Computed values

RPBE + transition-state theory with r2SCAN vibrations gives cubic CoSi2 (space group Fm-3m) (stoichiometric crystal) (remark: the same calculation in r2SCAN missed its lab check on diffusion in compounds; the vibrations may not be converged with the k-points; a lower path may exist) a log10 of the net-transport (not tracer) diffusivity of Si in cm²/s at 100 °C of -47.9, a log10 of the net-transport (not tracer) diffusivity of Si in cm²/s at 300 °C of -32.3 and a log10 of the net-transport (not tracer) diffusivity of Si in cm²/s at 400 °C of -27.8.